Computed values

[PBEsol] Hf2SiAs3 (P-4m2), Ge substituting for As (8-fold site), 1 in 12: substitution energy E_sub = 0.20 eV
[PBEsol] ordered Sn0.125Ge0.625Si0.25 (P3m1), Tl incorporated on the Sn sublattice (Tl(Sn)), 1 out of 4 (remark: doubtful: it includes the strain energy of another functional's geometry): substitution energy E_sub = 0.69 eV
[SevenNet-l3i5 (machine-learned potential)] galena (PbS) (Fm-3m), Sn substituting for Pb, 1 in 16: substitution energy E_sub = 0.30 eV
[LDA] Si7C (P-43m), F incorporated on the C sublattice (F(C)), 1 out of 4 (remark: doubtful: it includes the strain energy of another functional's geometry): substitution energy E_sub = -2.47 eV
[PET-OMat-S (machine-learned potential)] A15 V3Al, Ga incorporated on the Al sublattice (Ga(Al)), 1 out of 8: substitution energy E_sub = -0.14 eV
[PBE] ordered SrZr0.5Ti0.5O3 (I4/m), Bi incorporated on the Zr sublattice (Bi(Zr)), 1 out of 4 (remark: doubtful: it includes the strain energy of another functional's geometry): substitution energy E_sub = 8.57 eV
[r2SCAN] InGa3Al2N6 (P-4m2), Pb incorporated on the In sublattice (Pb(In)), 1 out of 4 (remark: doubtful: it includes the strain energy of another functional's geometry): substitution energy E_sub = 2.75 eV
[optB88-vdW] In2Al2N3P (Pmm2), Pb substituting for Al (next to 2 N), 1 in 8 (remark: doubtful: it includes the strain energy of another functional's geometry): substitution energy E_sub = 3.32 eV